Formula & Symmetry & Theory & L* (CIELAB colour) & CIELAB a* & b* coordinate in CIELAB colour space & Metric chroma C*ab \\
\hline
Rh4RuV & Cmmm, No. 65 & r2SCAN meta-GGA & 90 & 0.00 & 0.00 & 1 \\